First-principles data

Q: What does r2SCAN give for the (010) surface of triclinic Cu₁₆Si₇As₂Se₂₃ [P1]?
A: The specific surface energy is 0.33 J/m^2.

Task: estimate the r2SCAN result for the (100) surface of monoclinic La₂Si₂O₇ [C2/m].
Answer: specific surface energy 0.90 J/m^2

Q: What does r2SCAN give for the (011) surface of YZrPt2 [Amm2]?
A: The specific surface energy is 1.50 J/m^2.

Task: estimate the r2SCAN result for the (120) surface of orthorhombic NiCaO₃ [Pnma] (without spin polarization) (remark: may be polar).
Answer: specific surface energy 1.45 J/m^2

Q: What does r2SCAN give for the (130) surface of tetragonal ordered Sn₀.₀₂₅Ge₀.₆₂₅Si₀.₃₅ [P4̄] (remark: may be polar)?
A: The specific surface energy is 1.31 J/m^2.

Q: What does r²SCAN+U give for the (011̄) surface of rhombohedral CrLiF₆ [R3̄]?
A: The specific surface energy is 0.12 J/m^2.

Q: What does r2SCAN give for the (210) surface of cubic Ca₃SbO [Pm3̄m]?
A: The specific surface energy is 0.35 J/m^2.

Q: What does r²SCAN+rVV10 give for the (001) surface of triclinic Cd₁₄GeTe₁₆ [P1]?
A: The specific surface energy is 0.46 J/m^2.

Task: estimate the r2SCAN result for the (0001) surface of W3OsC2 [P-6m2].
Answer: specific surface energy 3.09 J/m^2

Task: estimate the r2SCAN result for the (100) surface of orthorhombic Al₂PdRh [Pmma].
Answer: specific surface energy 1.49 J/m^2

Task: estimate the r²SCAN+rVV10 result for the (0001) surface of hexagonal TaErHoB₆ [P6mm].
Answer: specific surface energy 3.20 J/m^2

Q: What does r²SCAN+rVV10 give for the (1̄11) surface of triclinic ZrGe₈Si₃Se₂₄ [P1]?
A: The specific surface energy is 0.55 J/m^2.

Task: estimate the r2SCAN result for the (110) surface of sperrylite (PtAs₂).
Answer: specific surface energy 1.52 J/m^2

Task: estimate the r2SCAN result for the (31̄2̄1) surface of rhombohedral Ru₃Ti₄ [R3̄].
Answer: specific surface energy 2.69 J/m^2

Q: What does r²SCAN+rVV10 give for the (011) surface of orthorhombic CdF₂·2H₂O [C222₁]?
A: The specific surface energy is 0.49 J/m^2.

Task: estimate the r2SCAN result for the (0001) surface of hexagonal NaSiB [P6₃/mmc].
Answer: specific surface energy 0.75 J/m^2

Task: estimate the r²SCAN+rVV10 result for the (301) surface of KPb12MoS14 [P1].
Answer: specific surface energy 0.42 J/m^2

Q: What does r2SCAN give for the (100) surface of orthorhombic NbLi₃Se₄ [Pna2₁]?
A: The specific surface energy is 0.22 J/m^2.

Q: What does r²SCAN+rVV10 give for the (210) surface of triclinic AlGa₃In₂As₆ [P1]?
A: The specific surface energy is 0.72 J/m^2.

Task: estimate the r²SCAN+rVV10 result for the (001) surface of monoclinic Tc₄Mo₁₈Nb₃S₄₇ [Cm].
Answer: specific surface energy 0.21 J/m^2

Task: estimate the r2SCAN result for the (110) surface of triclinic La₄K₄Cs₈H₃F₂₁ [P1̄].
Answer: specific surface energy 0.27 J/m^2

Task: estimate the r2SCAN result for the (111) surface of tetragonal Ru₄WSc₂Lu [I4/mmm].
Answer: specific surface energy 2.35 J/m^2

Q: What does r2SCAN give for the (211) surface of tetragonal CdRb₂O₂ [I4/mmm]?
A: The specific surface energy is 0.25 J/m^2.

Q: What does r2SCAN give for the (100) surface of Ca3GaO [Pm-3m]?
A: The specific surface energy is 0.77 J/m^2.